Simulation summary

At the DFT (r2SCAN) level, an O atom (neighbours Ga at 1.84 Å (which has 4 O), Ga at 1.86 Å (5 O), Ga at 1.93 Å (4 O); 2.46 Å from the defect) at an O vacancy with two H 3.9 and 4.1 Å away (charge 0; as two H on metals; the missing O was bonded to 3 Ga; the metals nearest to the vacant site are Ga at 2.1 Å, Ga at 2.1 Å, Ga at 2.8 Å, Ga at 2.9 Å and Ga at 2.9 Å) in amorphous In-Ga-O with In:Ga = 1:5 (remark: such values missed their lab check; a learned potential made the glass; includes a lasting rearrangement of the glass) shows a nuclear quadrupole coupling constant C_Q of ¹⁷O of 5.01 MHz and a quadrupolar asymmetry parameter ηQ of 0.33.